Simulation summary

| Compound | System | Functional | Remark | Nuclear quadrupole coupling constant C_Q of ²H [MHz] | Asymmetry parameter η of the electric field gradient tensor |
|---|---|---|---|---|---|
| amorphous In-Zn oxide (In:Zn = 1:2) | H atom (neighbours Zn at 1.64 Å (which has 3 O), In at 1.89 Å (4 O), In at 2.45 Å (4 O); nearest O at 2.66 and 2.93 Å) at an O vacancy holding one H (charge +1; as H on metal; the missing O was bonded to 2 In and 1 Zn; nearest metals Zn at 1.8 Å, In at 2.0 Å, In at 2.3 Å, In at 3.2 Å and Zn at 3.5 Å) | r2SCAN | such values missed their lab check, which had only other elements; a learned potential made the glass | 0.052 | 0.79 |
| amorphous ternary oxide containing indium and gallium in a mole ratio of 1 to 5 | H atom (neighbours Ga at 1.59 Å (which has 3 O), In at 2.34 Å (5 O); nearest O at 2.57 and 2.63 Å) at interstitial H (charge -1; as H on metal; nearest metals Ga at 1.6 Å, In at 2.3 Å, Ga at 3.0 Å, In at 3.1 Å and Ga at 3.2 Å) | HSE06 on r²SCAN geometries | such values missed their lab check, which had only other elements; a learned potential made the glass; usually not the lowest form at this charge | 0.074 | 0.10 |
| amorphous In-Ga-Zn-O (In:Ga:Zn = 1:4:1) | H atom (neighbours Zn at 1.72 Å (which has 4 O), Ga at 1.78 Å (4 O); nearest O at 2.57 and 2.66 Å) at an O vacancy holding two H (charge +2; as one H on metal and a hydroxyl; the missing O was bonded to 1 In, 1 Ga and 1 Zn; nearest metals Ga at 2.1 Å, Zn at 2.2 Å, In at 2.7 Å, Ga at 2.8 Å and Zn at 3.1 Å) | LAK on r²SCAN geometries | such values missed their lab check, which had only other elements; a learned potential made the glass | 0.055 | 0.31 |
| melt-quenched amorphous InGaZnO₄ (quench rate 3 K/ps) | H atom (neighbours Ga at 1.70 Å (which has 3 O), Zn at 1.79 Å (3 O), In at 2.41 Å (5 O); nearest O at 2.76 and 2.84 Å) at an O vacancy holding one H (charge +1; as H on metal; the missing O was bonded to 1 In, 1 Ga and 1 Zn; nearest metals Ga at 1.9 Å, Zn at 1.9 Å, In at 2.2 Å, Ga at 3.5 Å and Ga at 3.5 Å) | HSE06 on r²SCAN geometries | such values missed their lab check, which had only other elements; a learned potential made the glass | 0.059 | 0.59 |
| amorphous In-Ga-Zn-O (In:Ga:Zn = 3:2:1) | H atom (of a hydroxyl; nearest O at 0.983 and 1.81 Å; its O has Ga at 2.04 Å (which has 5 O), In at 2.19 Å (6 O), In at 2.27 Å (4 O)) at interstitial H (charge -1; as a hydroxyl; nearest metals Ga at 2.5 Å, Ga at 2.6 Å, Ga at 2.6 Å, In at 2.8 Å and In at 2.8 Å) | r2SCAN | such values missed their lab check, which had only other elements; a learned potential made the glass; it may ionize in a larger cell; metals trap two of the electrons, and in HSE06 such forms are almost never as stable as charge +1; includes a lasting rearrangement of the glass | 0.235 | 0.04 |
| amorphous In-Ga-Zn-O (In:Ga:Zn = 4:1:1) | H atom (neighbours In at 2.01 Å (which has 5 O), In at 2.02 Å (4 O), In at 2.41 Å (5 O); nearest O at 2.80 and 2.81 Å) at an O vacancy holding one H (charge -1; as H on metal; the missing O was bonded to 3 In; nearest metals In at 2.0 Å, In at 2.1 Å, In at 2.3 Å, In at 3.1 Å and In at 3.3 Å) | LAK on r²SCAN geometries | such values missed their lab check, which had only other elements; a learned potential made the glass; metals trap two of the electrons, and in HSE06 such forms are almost never as stable as charge +1; includes a lasting rearrangement of the glass | 0.042 | 0.41 |
| amorphous In-Zn oxide (In:Zn = 5:1) | H atom (of a hydroxyl; nearest O at 1.009 and 1.53 Å; its O has Zn at 2.17 Å (which has 4 O), In at 2.20 Å (5 O), In at 2.34 Å (3 O)) at interstitial H (charge -1; as a hydroxyl; nearest metals Zn at 2.2 Å, In at 2.4 Å, In at 2.5 Å, In at 2.7 Å and In at 3.1 Å) | HSE06 on r²SCAN geometries | such values missed their lab check, which had only other elements; a learned potential made the glass; the structure isn't a minimum in HSE06; it may ionize in a larger cell; metals trap two of the electrons, and in HSE06 such forms are almost never as stable as charge +1; includes a lasting rearrangement of the glass | 0.171 | 0.02 |
| amorphous Ga-Zn oxide (Ga:Zn = 5:1) | H atom (neighbours Ga at 1.63 Å (which has 4 O), Ga at 2.08 Å (4 O); nearest O at 2.34 and 2.38 Å) at an O vacancy holding one H (charge -1; as H on metal; the missing O was bonded to 2 Ga and 2 Zn; nearest metals Zn at 1.6 Å, Ga at 1.8 Å, Ga at 2.1 Å, Zn at 2.2 Å and Ga at 3.2 Å) | HSE06 on r²SCAN geometries | such values missed their lab check, which had only other elements; a learned potential made the glass; metals trap two of the electrons | 0.054 | 0.42 |
| amorphous In-Zn oxide (In:Zn = 2:1) | H atom (neighbours In at 1.83 Å (which has 4 O), In at 1.91 Å (5 O); nearest O at 2.88 and 2.95 Å) at an O vacancy holding one H (charge -1; as H on metal; the missing O was bonded to 3 In; nearest metals In at 1.8 Å, In at 2.0 Å, In at 3.0 Å, In at 3.5 Å and Zn at 3.5 Å) | LAK on r²SCAN geometries | such values missed their lab check, which had only other elements; a learned potential made the glass; it may ionize in a larger cell; metals trap two of the electrons, and in HSE06 such forms are almost never as stable as charge +1; includes a lasting rearrangement of the glass | 0.080 | 0.04 |